Simulation summary

Hf2SnGeO8 in Cmm2, neutral Ge-on-Sn antisite, 48-atom cell
functional: AM05
calculated widest gap in the density of states around E_F: 2.438 eV
calculated energy gap between occupied and unoccupied states: 2.438 eV

SrCaGaSi in Amm2
functional: N12
electronic density of states near the Fermi level (within about 0.4 eV): 0.472 states/eV per atom

Nb₃WNi₄Ge₄ in Pm
functional: r2SCAN-L
electronic density of states near the Fermi level (within about 0.4 eV): 0.568 states/eV per atom

Cd₄ZnS₅ in Imm2, (100)-oriented surface, 8.1 Å film
functional: BEEF-vdW
conduction band minimum below the vacuum level: 4.45 eV

RbCl₂ in I4/mmm, (100)-oriented surface, 9.0 Å film
functional: PBEsol
conduction band minimum below the vacuum level: 4.16 eV

NbTi3Si3Ge in Pm, neutral Si vacancy (site 2 of 3), 32-atom cell
functional: HISS
electronic density of states near the Fermi level (within about 0.4 eV): 0.421 states/eV per atom

CaPbO3 in Pnma, (001) surface, 11.3 Å film
functional: PBEsol
surface energy σ: 0.97 J m⁻²

Sr₂AgCu₃Sb₄ in P4̄m2
functional: r2SCAN
lattice parameter a: 4.611 Å
c-axis length: 10.97 Å